According to r2SCAN+SOC, a Hf atom occupying a Ti lattice site (HfTi) in ZrTi6Sb6 (P6/mmm) (1 out of 12) (remark: doubtful: it includes the strain energy of another functional's geometry) has a substitution energy of 0.35 eV.

According to DFT-HSE06, the (010) surface plane of cobalt pyrophosphate (Co2P2O7) (P2_1/c) (9.7 Å slab) (remark: not the ground state) has a magnetic moment per atom of 0.55 μB/atom.